Computed values

Crystal; Space group; System; Functional; Remark; Result
monoclinic ordered Bi2Te1.5Se1.5; Cm, No. 8; p-type carriers; HSE06 + SOC; -; Seebeck coefficient at 900 K (doping 1e+18 per cm³) -17 μV/K
monoclinic BiInS2; C2/c, No. 15; n-type conduction; r2SCAN + SOC; The undoped crystal's own electrons and holes change the coefficient by 10 μV/K or more up to 10²¹ per cm³ at 300 K, up to 10²¹ at 600 K and up to 10²¹ at 900 K, and the second set's often at heavier doping and lower temperature too. Those values hang on the overlap, and on giving electrons and holes the same relaxation time. r2SCAN can close a real gap. HSE06 gives these bands no gap; Seebeck coefficient at 900 K (doping 1e+21 per cm³) 0 μV/K